Computed values

Task: estimate the r2SCAN result for FeCoGa₆ (space group Cmmm).
Answer: magnetization M 0.1 μB per atom

Q: What does r²SCAN+rVV10 give for BaLaZn₃ (space group Cmcm)?
A: The magnetization M is 0.0 μB per atom.

Task: estimate the r²SCAN+rVV10 result for La₂SbN (space group P4/nmm).
Answer: magnetization M 0.0 μB per atom

Task: estimate the r2SCAN result for Ba3PdNb2O9 (space group P-3m1).
Answer: magnetization M 0.0 μB per atom

Task: estimate the r2SCAN result for Ag₃AsSe₄ (space group Pmn2₁).
Answer: magnetization M 0.0 μB per atom

Q: What does r²SCAN+rVV10 give for Ga2Al2Ge3SiSe4 (space group R3m)?
A: The magnetization M is 0.0 μB per atom.

Q: What does HSE06 give for Ca2Ag3SbO6 (space group C2/m)?
A: The magnetization M is 0.0 μB per atom.

Task: estimate the r2SCAN result for Sr2CeZrO6 (space group R3).
Answer: magnetization M 0.0 μB per atom

Q: What does r2SCAN give for Tm₃Pt₂Ga₉ (space group Immm) (remark: 4f moments left out)?
A: The magnetization M is 0.0 μB per atom.

Task: estimate the r²SCAN+rVV10 result for AlIrCl₆ (space group P2/c).
Answer: magnetization M 0.0 μB per atom

Task: estimate the r²SCAN+rVV10 result for Rb₂YHfO₃N (space group Cmce).
Answer: magnetization M 0.0 μB per atom

Task: estimate the PBEsol result for CaNi₄B (space group P6/mmm).
Answer: magnetization M 0.0 μB per atom